## Ti4Fe2Ba2O13 (C2/m), calculated at 300 K
r²SCAN+U results
frequency below which heat is carried in 100 nm grains (50%): 93 cm-1
frequency below which heat is carried in 100 nm grains (90%): 332 cm-1

## Sr2GaAlS5 (Cmc21)
r²SCAN results
remark: signs depend on the cell's orientation
ions' part of the Pockels coefficient (r13): 0.58 pm/V
ions' part of the Pockels coefficient (r51): 0.17 pm/V
ions' part of the Pockels coefficient (r42): -0.78 pm/V
ions' part of the Pockels coefficient (r23): 0.50 pm/V
ions' part of the Pockels coefficient (r33): -0.03 pm/V